We ran r²SCAN on monoclinic KLiZnO2 in #12 and found that its valence-band separation E_v1 − E_v2 is 0.00 eV.
We ran r²SCAN on HoAl3 in Pm-3m and found that its formation energy from the elements is -0.5 eV/atom.
We ran r2SCAN shifted to the HSE06 gap + spin-orbit coupling on YbCO3 in Pmmn and found that its n_a(589 nm) is 2.11, its index of refraction for b-polarized light (589 nm) is 2.24 and its refractive index n in the crystallographic c direction at λ = 589 nm is 2.24.
We ran r²SCAN on Ba2CaMg3 in P4/mmm and found that its mean atomic volume is 38 Å^3/atom.
We ran r2SCAN+rVV10 on recoil-free γ-ray resonance absorption by neptunium-237 in monoclinic Cs2Li2NpS4 in #12 and found that its Np isomer shift relative to NpAl2 is -3 mm/s.
We ran r2SCAN+rVV10 on monoclinic Sr2Ga in #12 and found that its unscreened plasma frequency is 1.48 eV, its rms Fermi velocity ⟨v_F²⟩^(1/2) is 2.59 ×10⁵ m/s, its resistivity–mean free path product (ρλ) is 62.8 ×10⁻¹⁶ Ω m², its minimum plasma frequency is 1.26 eV, its plasma frequency along the direction where it is highest is 1.80 eV and its resistivity–mean free path product along the best axis is 46.0 ×10⁻¹⁶ Ω m².
We ran r2SCAN+rVV10 on monoclinic Ba2PdSb2 in #12 (remark: metallic, and in good metals electrons carry most of the heat) and found that its B/G ratio is 2.05, its longitudinal sound velocity is 3.41 km s⁻¹, its transverse elastic wave velocity v_t is 1.85 km s⁻¹, its average sound speed v_avg is 2.07 km s⁻¹, its Debye temperature (Θ_D) is 191 K and its theoretical minimum κ_L is 0.38 W/m·K.
We ran r²SCAN on orthorhombic AcMg2Pt in #63 and found that its V_zz(Ac) is 15.7 ×10²¹ V/m², its Ac-site field-gradient asymmetry parameter is 0.47, its V_zz(Mg) is 1.02 ×10²¹ V/m², its Mg-site field-gradient asymmetry parameter is 0.76, its absolute value of the nuclear quadrupole coupling constant of magnesium is 4.93 MHz and its max. NQR freq. (Mg) is 1.36 MHz.